According to r2SCAN on HSE06 geometries, the O_P-Te_P associate in zinc-blende gallium phosphide (charge +1, spin 1/2, about C1 symmetry, nucleus: Te with 4 Ga at 2.63 to 2.67 Å, part of the defect, 4.43 Å from the atom with the most spin) (remark: this charge is never the stable one; the isotropic part lacks core polarization; in a test radical the isotropic part was over 25% off the all-electron value) has a Fermi contact hyperfine coupling of ¹²⁵Te of 0.30 MHz and an anisotropic ¹²⁵Te hyperfine constant b (A∥ = a + 2b) of -8.42 MHz.
At the DD-PBE0 on HSE06 geometries level, the Te_Si-Te_Si associate in diamond cubic silicon (Fd-3m, no. 227) (charge +1, spin 1/2, about C3v symmetry, nucleus: Te with 3 Si at 2.57 Å, part of the defect, 4.18 Å from the atom with the most spin) (remark: probably depends on the cell's size; the isotropic part lacks core polarization) shows a Fermi contact hyperfine coupling of ¹²⁵Te of -216 MHz and an anisotropic ¹²⁵Te hyperfine constant b (A∥ = a + 2b) of -8.46 MHz.